DFT (r2SCAN) gives ordered Mo-for-Ru substitution (1 per 16 Ru sites) in Ru (space group P6$_3$/mmc) (charge-neutral Ru$_{15}$Mo cell with P$\bar{6}$m2 symmetry, under [0001] uniaxial tensile stress, remaining stresses zero) a length of the most stretched Ru–Ru bond at 10% tensile strain of 2.808 angstrom, a length of the most stretched Ru–Ru bond at 11% tensile strain of 2.876 angstrom, a length of the most stretched Ru–Ru bond at 11.4% tensile strain of 2.912 angstrom, a length of the most stretched Ru–Ru bond at 11.8% tensile strain of 2.924 angstrom and a length of the most stretched Ru–Ru bond at 12.5% tensile strain of 3.006 angstrom.
DFT (r2SCAN) gives RuAl (space group Pm$\bar{3}$m) (tensile loading in the [210] direction, uniaxial stress state) (remark: past the first instability in r2SCAN) a length of the most stretched Ru–Ru bond at 22.5% tensile strain of 3.706 angstrom.